Calculated properties

Q: What does PBEsol on HSE06 geometries give for the vacancy–hydrogen complex (V<sub>N</sub>–H<sub>i</sub>) in GaN (charge +1, spin 1/2, about Cs symmetry, nucleus: Ga with 1 H at 1.79 Å and 3 N at 1.90 to 1.91 Å, 3.46 Å from the atom with the most spin) (remark: this charge is never the stable one)?
A: The ⁶⁹Ga quadrupolar coupling constant C<sub>Q</sub> is 52.7 MHz and the integrated spin magnetization in the atom's Voronoi volume is 0.017 electrons.